DFT results

With r2SCAN, we obtain for HgSn2Se2Te in P3m1 an average volume per atom of 27.5 Å3/atom.
Calculations on SrMgAl2Ge2 in P-3m1 with r2SCAN yield a product of resistivity and electron mean free path along the c direction of 54.74 10⁻¹⁶ Ω m².
Calculations on TiCu2Al in P4/mmm with r²SCAN+rVV10 yield a density of electronic states g(E) within roughly 0.2 eV on either side of the Fermi level of 0.759 states/eV per atom and an average Fermi velocity of 3.536 10⁵ m/s.
Calculations on BaCa<sub>3</sub>Ge<sub>8</sub> in R32, #155 with PBEsol yield an average volume per atom of 24.3 Å3/atom.
With AM05, we obtain for Zn<sub>2</sub>Si in Fm-3m, #225 an average volume per atom of 16.4 Å3/atom.
With r²SCAN+rVV10, we obtain for B1 PbS a highest zone-center phonon frequency of the computed cell of 100.8 1/cm.
Calculations on TlMgBiBr<sub>6</sub> in P312, #149 with AM05 yield a hole effective mass m<sub>h</sub>* harmonically averaged over directions of 1.557 m0.
With PBEsol+DMFT, we obtain for NiO<sub>2</sub> in P6<sub>3</sub>mc, #186 (-1.5% (0001) biaxial strain) a largest persistent d-electron local moment in the paramagnet of 0.000 μB and a max. d-shell μ<sub>inst</sub> of 1.185 μB.
Calculations on Ti<sub>4</sub>C<sub>2</sub>SbAs in P-6m2, #187 with MS-PBEl yield a formation energy per atom of -0.85 eV per atom.
Calculations on Ir6SiGe in I-42m with PET-MAD-S 1.6 (machine-learned potential) yield a bulk modulus B<sub>0</sub> of 262 GPa.
With rSCAN, we obtain for Al2GaInN4 in No. 160 (-2.4% equibiaxial strain in (0001)) a calculated direct gap E<sub>g</sub>,dir of 1.300 eV.
With r²SCAN+D3(BJ), we obtain for Cd<sub>2</sub>Be<sub>4</sub>S<sub>5</sub>Se in R3m, #160 a formation energy per atom of -0.97 eV per atom.
Calculations on CsKLi<sub>2</sub>ZrS<sub>4</sub> in P2, #3 with r2SCAN yield a hole effective mass m<sub>h</sub>* harmonically averaged over directions of 1.353 m0.
With AM05, we obtain for TiAg2 in P4/nmm (remark: doubtful: it includes the strain energy of another functional's geometry) a formation energy per atom of -0.04 eV per atom.
Calculations on Ti2CuPd5 in I4/mmm (-2.4% biaxial strain in the (001) plane) with PBEsol+DMFT yield a calculated band-gap energy of 0.00 eV.
Calculations on W<sub>2</sub>Co in Cmmm, #65 with PET-OMat-S (machine-learned potential) (remark: without LO-TO splitting) yield a top zone-centre optical mode of 230 1/cm.